First-principles data

Ag2 C3 Cu1 N3 S3 [Cm, monoclinic]
functional: PBEsol
bulk modulus: 39 GPa

Sn1 Zr2 [I4/mcm, tetragonal]
functional: PET-MAD-S 1.6 (machine-learned potential)
bulk modulus: 100 GPa

Ca3 Ga4 O10 Pb1 [P1, triclinic]
functional: MACE-MPA-0+D3(BJ) (machine-learned potential)
bulk modulus: 126 GPa

Au2 Br3 I1 K6 [C2, monoclinic]
functional: PBEsol
bulk modulus: 14 GPa

Ge2 Hf1 Pd1 [P4/mmm, tetragonal]
functional: PBEsol
bulk modulus: 143 GPa

Ge1 Hf2 O8 Sn1 [Cmm2, orthorhombic]
functional: PET-OMat-S (machine-learned potential)
bulk modulus: 197 GPa

C1 N4 Ti2 V3 [P-6m2, hexagonal]
functional: r2SCAN
bulk modulus: 301 GPa

Ta2Hf2MoP5 [P-6m2]
functional: PBEsol
bulk modulus: 185 GPa

Cu1 Ga2 Rh3 [P-3m1, trigonal]
functional: PBEsol
bulk modulus: 218 GPa

F1 K1 N2 Rb1 [C2/m, monoclinic]
functional: PBEsol
bulk modulus: 24 GPa

Ga2 Ir1 Ru1 [P4/mmm, tetragonal]
functional: r2SCAN
bulk modulus: 240 GPa

V4CrMo5 [Amm2]
functional: PBEsol
bulk modulus: 248 GPa

Al3 B1 P3 Sb1 [Amm2, orthorhombic]
functional: HSE06
bulk modulus: 91 GPa

As4 Ca3 Pd1 [Immm, orthorhombic]
functional: PBEsol
bulk modulus: 58 GPa

Ag1 Br1 K2 O1 [P4/mmm, tetragonal]
functional: MACE-MPA-0 (machine-learned potential)
bulk modulus: 24 GPa

Ba2 Br1 Cl3 H2 [Pm, monoclinic]
functional: PET-OMat-S (machine-learned potential)
bulk modulus: 27 GPa